a CaRuAsF(100) slab (No. 129) (slab thickness = 6.0 Å) was studied in HSE06, where its calculated E$_{gap}$ equals 0.00 eV.